DFT results

Task: estimate the PBE result for cubic Laves phase Ir₂Tm.
Answer: ΔHf -0.82 eV/atom

Q: What does PBE give for NaSrLuCl6 (space group P-31c)?
A: The ΔHf is -2.27 eV/atom.